Simulation summary

the gas-phase dissociation WOF4(OMe2)⁺ (in loosely held pieces) → WOF3(OMe2) + F⁺ was studied in ωB97M-V//ωB97X-D3(BJ) (remark: not checked against measurements), where its D(0 K) equals 12.07 eV.

benzaldehyde adsorbed on bare θ-TaN(0001), ending in Ta (coverage 1.12 per nm², intact) was studied in rev-vdW-DF2 (remark: the same calculation in r2SCAN+rVV10 missed its lab check; the surface is metastable, as it has a lower form), where its binding energy to the surface (negative if bound) equals -5.48 eV.

Within r²SCAN-D4//ωB97X-D3(BJ), SiF4 + SiH3 → SiF3 + SiH3F (abstraction, gas phase) is found to have a ΔH_rxn at 298 K of 56.7 kJ/mol.

Within HSE06, Ga on N's site in wurtzite GaN (P63mc) (charge 0, spin 1, about C3v symmetry, nucleus: N with 4 Ga at 1.92 to 1.97 Å, 3.39 Å from the atom with the most spin, mean of 3 alike) is found to have an isotropic hyperfine parameter A_iso of ¹⁴N of 3.01 MHz, a ¹⁴N anisotropic hyperfine constant b (A∥ = a + 2b) of 0.93 MHz, a spin density integrated over the atom's Voronoi cell of 0.032 electrons, an integrated s spin density inside the atomic PAW sphere of 0.002 electrons and a PAW-sphere p spin population of the atom of 0.021 electrons.

a free pair of neutral magnesium and hafnium atoms (lowest electronic state found, classical scattering by the repulsive part of the potential, Hf striking Mg at rest, by laboratory energy) was studied in scalar-relativistic r²SCAN (remark: not checked against measurements), where its nuclear stopping cross section at 834 eV equals 671 eV Å², its nuclear stopping cross section at 2503 eV equals 1170 eV Å², its nuclear stopping cross section at 8344 eV equals 1980 eV Å² and its nuclear stopping cross section at 25031 eV equals 2990 eV Å².

The complex formed by an oxygen-site vacancy and an oxygen-site vacancy in wurtzite ZnO (P63mc) (net spin 1 μB at charge +1 and 0 μB at charge 0) was studied in DD-r²SCAN (remark: one charge is never the lowest (negative U); the pair isn't bound at some charges; such values missed their lab check), where its free-to-bound emission linewidth at 0 K (hole capture in charge state 0) equals 0.36 eV.

Within transition-state theory on r²SCAN+rVV10, the reaction PhPO3H2 → C6H6O3P* + H* (by O-H scission; PhPO3H2 = phenylphosphonic acid) on W(110) (clean surface) (1.13 nm² cell, gas at 10 Pa) (remark: this method missed its lab check on sticking probabilities) is found to have a common logarithm of the rate coefficient for the reverse process (per second) at 250 °C of -5.4 and a log10 of the reaction probability at 250 °C of 0.0.

Within HSE06-D3(BJ)//r²SCAN+rVV10, the reaction C4H9S* → C4H8 + S* + H* at a full inhibitor layer of butanethiol (bound by BuSH + OH* → C4H9S* + H2O; 3.3 per nm²) on amorphous HfO2 film surface with an areal OH density of 6.7/nm² (1.19 nm² cell) (remark: r2SCAN+rVV10 missed its lab check on layers' densities and losses; one patch of a glass that a learned potential made) is found to have an activation energy of 2.27 eV, a reaction energy with products adsorbed of 1.11 eV, a reaction energy including product desorption of 1.93 eV and a desorption energy of the gaseous by-product of 0.82 eV.

A substitutional ruthenium impurity at the boron site in c-BN (charge +1) was studied in PBEsol (remark: from a small supercell, whose images affect the defect strongly), where its Ru self-force constant (same in all directions) equals 36.2 eV/Å².

Within r2SCAN, an O atom (bonded to 2 Ga and 1 Zn at 1.85 to 2.11 Å) in amorphous InGaZnO4 of low density (4.75 g/cm³) (defect-free, quenched sample 2) (remark: such values missed their lab check; a learned potential made the glass) is found to have a ¹⁷O QCC (C_Q) of 5.20 MHz and an asymmetry parameter of the nuclear quadrupole interaction of 0.65.

Within r²SCAN + a Boltzmann size-effect model, CsCl-type CuBe ((110) top surface, current along [001], single crystal with fully diffuse surfaces) (remark: not checked against measurements; its bulk resistivity comes from a calculation that missed its lab check) is found to have a thin-film resistivity at 295 K and 5 nm thickness of 7.55 μΩ cm, a thin-film resistivity at 295 K and 10 nm thickness of 5.96 μΩ cm and a thin-film resistivity at 295 K and 20 nm thickness of 4.99 μΩ cm.

a free pair of neutral magnesium and tantalum atoms (lowest electronic state found, relative to the separate atoms) was studied in scalar-relativistic MP2 (remark: not checked against measurements; lacks spin-orbit coupling, which matters here), where its energy relative to the separated atoms at R = 1.5 Å equals 15.47 eV, its energy relative to the separated atoms at R = 1.6 Å equals 11.26 eV, its energy relative to the separated atoms at R = 1.8 Å equals 5.885 eV, its energy relative to the separated atoms at R = 2 Å equals 2.886 eV, its energy relative to the separated atoms at R = 2.4 Å equals 0.522 eV and its energy relative to the separated atoms at R = 2.6 Å equals -0.019 eV.

Within r²SCAN+rVV10, the reaction O-H* + SiMe3Cl + NMe3 → O-SiMe3* + NMe3·HCl (first ligand exchange) on α-cristobalite SiO2(101) with 4.9 single silanols per nm² (1.63 nm² cell) is found to have a zero-point correction to the co-adsorption energy of both molecules before reaction of 0.01 eV and a change in the reaction energy on including ZPE, for separated reactants going to separated products of -0.03 eV.

Within transition-state theory on r²SCAN+rVV10, the reaction Ru(tmm)(CO)3 → Ru(tmm)(CO)2* + CO (Ru(tmm)(CO)3 = tricarbonyl(trimethylenemethane)ruthenium) on Si0.5Ge0.5(100)-(2×1), with one H on each dimer atom (1.22 nm² cell, gas at 10 Pa) (remark: this method missed its lab check on sticking probabilities; one random arrangement of the alloy; with estimated vibrations) is found to have a log10(ν / s⁻¹) of the reaction out of the adsorbed state at 250 °C of 12.2 and a log10 of the rate constant from the adsorbed state in s⁻¹ at 250 °C of -5.8.

the reaction Si2H6* → SiH3SiH2* + H* on Mo(110) precovered with 7.1 F per nm² (1.12 nm² cell) was studied in harmonic transition-state theory on rev-vdW-DF2 (remark: this method missed its lab check on clean surfaces' barriers; the barrier may be far too high, as the path may not begin at the reactant's lowest pose; the layer rearranges into a higher form than its reference, and a lower one may exist), where its log10 of the reactive sticking coefficient at 300 °C, neglecting site blocking by the layer equals 0.0.

cation-anion co-doped HfO2 (Al on 12.5% of metal sites, F on 6.25% of anion sites) in the antipolar orthorhombic Pbca phase (stress-free, one quasi-random Hf28Al4O60F4 cell) was studied in r²SCAN+rVV10 (remark: not checked against measurements), where its shortest lattice parameter of the pseudocubic cell equals 4.982 Å, its intermediate pseudo-cubic cell parameter equals 5.020 Å and its maximum pseudocubic lattice parameter equals 5.206 Å.

an m-Hf0.5Zr0.5O2 (010) slab in vacuum (P21/c, 6 cation layers) (Hf and Zr in alternate planes, with 2 NH3 taken up on each face per 27 Å² cell) was studied in r²SCAN+rVV10 (remark: the same calculation in HSE06 missed its lab check; sensitive to the arrangement of H; the k-mesh can miss a band edge), where its bulk-referenced IP of the surface with the higher vacuum energy equals 4.80 eV and its IE from the bulk valence band edge (lower-E_vac face) equals 4.72 eV.

An O atom (bonded to 3 In and 1 Ga at 1.86 to 2.44 Å) in non-crystalline In–Ga–Zn oxide with [In]:[Ga]:[Zn] = 5:1:3 (defect-free, quenched sample 2) was studied in r2SCAN (remark: such values missed their lab check; a learned potential made the glass; the sign means little, as η is near 1), where its ¹⁷O QCC (C_Q) equals 3.06 MHz and its asymmetry parameter of the nuclear quadrupole interaction equals 0.94.

a regular Al-O bond near the interface of Al2O3 on cation-terminated In0.5Ga0.5As(001) (1.3 Å into the amorphous Al2O3 from interface 1, the upper cation-terminated (001) face of In0.5Ga0.5As against Al2O3, total charge 0, reaction: among the atoms of Al-O + H2, a step that breaks Ga-O, O-Al, O-Al and H-H and forms Ga-H, In-O and O-H) was studied in HISS (remark: one path at one site in one model; a more direct path may be much lower; not checked against measurements), where its relative energy of the transition state (zero: separated neutral site and H2 gas molecule) equals 2.27 eV.

the gas-phase reaction TiCp2Cl2 + HF → TiCpFCl2 + CpH was studied in ωB97M-V//PBE0-D3(BJ) (remark: not checked against measurements), where its enthalpy of reaction at 298 K equals -48.2 kJ/mol, its Gibbs energy change on reaction at 298 K and 1 bar equals -64 kJ/mol, its Gibbs energy change on reaction at 500 K and 1 bar equals -75 kJ/mol and its Gibbs energy change on reaction at 700 K and 1 bar equals -85 kJ/mol.

Within r2SCAN, the exchange of a solute Pt atom with a neighboring Ru vacancy in Ru (P63/mmc) (2.64 Å jump with fractional vector 0.33, 0.67, 0.5) (remark: not checked against measurements) is found to have an activation barrier for the jump of 2.30 eV.

Within LDA on r²SCAN geometries, slip by [001] on (110) in RhAl (Pm-3m) (under 2% tensile biaxial strain in the plane) (remark: not checked against measurements; the true top may lie between two points) is found to have an unstable stacking-fault energy, also relaxed sideways of 917 mJ/m².

Within harmonic transition-state theory on optB88-vdW//rev-vdW-DF2, the elementary step SiClF3* → SiClF2* + F* on the Si-terminated (011) surface of MnP-type RhSi (axes b < a < c) (remark: the same calculation in rev-vdW-DF2 missed its lab check on barriers) is found to have a log10 of the rate constant of the forward reaction in s⁻¹ at 200 °C of 4.2, a log10 of the rate constant of the forward reaction in s⁻¹ at 300 °C of 5.6, a log10 of the rate constant of the forward reaction in s⁻¹ at 400 °C of 6.5, a log10 of the backward rate constant in site⁻¹ s⁻¹ at 300 °C and unit coverages of -3.3 and a log₁₀ of the surface reaction probability per collision from the gas phase at 300 °C of -6.9.

dissociative electron ionisation of an isolated InCl3 molecule giving neutral InCl2, Cl⁺ and 2 outgoing electrons was studied in ωB97M-V//ωB97X-D3(BJ) (remark: not checked against measurements), where its 0 K thermochemical threshold energy equals 16.68 eV.